{"formula": "tetragonal AlIn", "sg": "P4/mmm", "xc": "PBEsol", "remark": "doubtful: the k-mesh, or the interpolation on it, may be too coarse", "nearest-neighbor distance averaged over all atoms [Å]": 3.016}
{"formula": "tetragonal CuSnO2", "sg": "P4mm", "case": "two-dimensional structure, 2-layer", "xc": "PBE+D3(BJ)", "nearest-neighbor distance averaged over all atoms [Å]": 2.027, "geometric thickness (center to center of the outermost atoms) [Å]": 5.873, "average layer-to-layer distance [Å]": 4.326}
{"formula": "orthorhombic Mg2CdZnO4 (0 1 0)", "sg": "Amm2", "case": "8.0 Å thick layer", "xc": "PBE", "nearest-neighbor distance averaged over all atoms [Å]": 1.940, "vertical distance between the film's topmost and bottommost nuclei [Å]": 7.026, "closest atom–atom distance [Å]": 1.891}
{"formula": "Co2Pd", "case": "(110) film, about 7 Å thick ({100} on the underlying cubic axes), with Cu for the outermost Pd", "xc": "PBEsol", "nearest-neighbor distance averaged over all atoms [Å]": 2.369, "geometric thickness (center to center of the outermost atoms) [Å]": 5.439, "shortest interatomic distance between a substituted site and the remainder of the film [Å]": 2.528}
{"formula": "orthorhombic BaFe2S3 (1 1 0)", "sg": "Cmcm", "case": "13.6 Å thick layer", "xc": "PBE", "remark": "doubtful", "nearest-neighbor distance averaged over all atoms [Å]": 2.332, "vertical distance between the film's topmost and bottommost nuclei [Å]": 12.29, "closest atom–atom distance [Å]": 2.146}
{"formula": "rhombohedral MoSTe", "sg": "R3m", "case": "two-dimensional structure, 2-layer", "xc": "PBE+D3(BJ)", "nearest-neighbor distance averaged over all atoms [Å]": 2.518, "geometric thickness (center to center of the outermost atoms) [Å]": 9.884, "average layer-to-layer distance [Å]": 6.495}
{"formula": "monoclinic W2MoReS8", "sg": "Pm", "case": "two-dimensional structure, 2-layer", "xc": "PBE+D3(BJ)", "nearest-neighbor distance averaged over all atoms [Å]": 2.402, "geometric thickness (center to center of the outermost atoms) [Å]": 9.216, "average layer-to-layer distance [Å]": 6.039}
{"formula": "orthorhombic magnesium silicon nitride (0 1 0)", "sg": "Pna21", "case": "9.7 Å thick layer", "xc": "PBE", "nearest-neighbor distance averaged over all atoms [Å]": 1.800, "vertical distance between the film's topmost and bottommost nuclei [Å]": 8.495, "closest atom–atom distance [Å]": 1.647}